the saddle point for H migration into the Si-terminated (111) surface of NiSi2 (weakest-bound atom of a 9.8 atoms/nm² H adlayer (5 per supercell), between its preferred adsorption site and its preferred subsurface site in the top 2.58 Å, others still adsorbed) was studied in rev-vdW-DF2, where its Δr_max of the host atoms (due to all H in the cell) equals 0.37 Å and its host-lattice strain energy per cell due to all H atoms equals 0.64 eV.
the transition state for diffusion of H into the Ru/Si-terminated CsCl-type RuSi(110) surface (weakest-bound atom of a 9.6 atoms/nm² H adlayer (7 per supercell), between its preferred adsorption site and its preferred subsurface site in the top 2.15 Å, others still adsorbed) was studied in rev-vdW-DF2, where its Δr_max of the host atoms (due to all H in the cell) equals 0.48 Å and its host-lattice strain energy per cell due to all H atoms equals 0.76 eV.
Within rev-vdW-DF2, Rh(111) with subsurface interstitial O (O adlayer at 5.3 at./nm² (3 at./cell), most weakly held atom buried at its energetically preferred site 2.15–4.3 Å down, rest of the layer still on the surface) is found to have a Δr_max of the host atoms (due to all O in the cell) of 0.49 Å and a host-lattice strain energy per cell due to all O atoms of 1.89 eV.
subsurface C_i in CoSi2(111) (Si termination) (areal carbon concentration 2.0 nm⁻², lowest-energy configuration with the atom 2.58–5.16 Å below the surface) was studied in rev-vdW-DF2 (remark: a whole plane shifted sideways, so it may depend on the slab's size; metastable, as a structure with a displaced host atom lies lower), where its maximum host-atom displacement equals 0.62 Å and its E_strain(host) equals 1.27 eV.
the transition state for diffusion of C into the Al-terminated θ-CuAl2(001) surface (1.4 C atoms/nm², between its most stable site up to 2.15 Å deep and that 2.15 to 4.3 Å deep) was studied in rev-vdW-DF2, where its maximum host-atom displacement equals 0.56 Å and its E_strain(host) equals 0.79 eV.
Within rev-vdW-DF2, O_ad on the (111) face of Ir (oxygen in the energetically favored site, area density 1.7 nm⁻²) is found to have a maximum host-atom displacement of 0.09 Å and an E_strain(host) of 0.20 eV.
Within rev-vdW-DF2, N_ad on the (110) face of Mo (least tightly bound of 3 adsorbed N per cell (5.3 per nm²), on its energetically most favorable site, with the others kept on the surface) is found to have a Δr_max of the host atoms (due to all N in the cell) of 0.36 Å and a host-lattice strain energy per cell due to all N atoms of 1.17 eV.
Within rev-vdW-DF2, atomic N on the Si-terminated C54-TiSi2(111) surface (axes a < b < c, the most weakly bound atom of an adsorbed layer of 4.4 N atoms/nm² (3 per cell), with the others left on the surface, most stable site) (remark: the clean surface is partly reconstructed) is found to have a Δr_max of the host atoms (due to all N in the cell) of 0.65 Å and a host-lattice strain energy per cell due to all N atoms of 1.27 eV.
Pt(111) with subsurface interstitial B (areal boron concentration 2.1 nm⁻², lowest-energy configuration with the atom 2.15–4.3 Å below the surface) was studied in rev-vdW-DF2, where its maximum host-atom displacement equals 0.19 Å and its E_strain(host) equals 0.58 eV.
an adsorbed H atom on CoSi(100) with mixed Co–Si termination (hydrogen in the energetically favored site, area density 1.3 nm⁻²) was studied in rev-vdW-DF2, where its maximum host-atom displacement equals 0.08 Å and its E_strain(host) equals 0.03 eV.
subsurface interstitial F under the Al/Sc-terminated Al3Sc(111) surface (the most weakly bound atom of an adsorbed layer of 4.6 F atoms/nm² (4 per cell), with the others left on the surface, most stable site 2.15 to 4.3 Å deep) was studied in rev-vdW-DF2, where its Δr_max of the host atoms (due to all F in the cell) equals 0.36 Å and its host-lattice strain energy per cell due to all F atoms equals 1.45 eV.
Within rev-vdW-DF2, subsurface C_i in Mo3Si(110) (Si termination) (C areal density 1.5 nm⁻², energetically preferred site in the top 2.15 Å of the solid) is found to have a maximum host-atom displacement of 0.92 Å and an E_strain(host) of 1.71 eV.
Within rev-vdW-DF2, the transition state for diffusion of O into the Si-terminated tetragonal WSi2(112) surface (weakest-bound atom of a 9.7 atoms/nm² O adlayer (8 per supercell), between its preferred adsorption site and its preferred subsurface site in the top 2.15 Å, others still adsorbed) (remark: the layer reconstructs the surface, and other reconstructions may be lower) is found to have a Δr_max of the host atoms (due to all O in the cell) of 1.45 Å and a host-lattice strain energy per cell due to all O atoms of 5.12 eV.
Within rev-vdW-DF2, H_ad on the (110) face of W (hydrogen in the energetically favored site, area density 1.8 nm⁻²) is found to have a maximum host-atom displacement of 0.03 Å and an E_strain(host) of 0.02 eV.
an adsorbed Cl atom on NiSi(010) with mixed Ni–Si termination (axes b < a < c, 1.7 Cl atoms/nm², most stable site) was studied in rev-vdW-DF2, where its maximum host-atom displacement equals 0.09 Å and its E_strain(host) equals 0.07 eV.
H_ad on the (111) face of Cu (hydrogen in the energetically favored site, area density 2.0 nm⁻²) was studied in rev-vdW-DF2, where its maximum host-atom displacement equals 0.05 Å and its E_strain(host) equals 0.02 eV.